Calculated properties

Within OFR2, CoNi4Si10(101) (I4/m) (film thickness 9.1 Å) is found to have a D(E) averaged from about 0.2 eV below to about 0.2 eV above E_F of 0.364 states/eV per atom.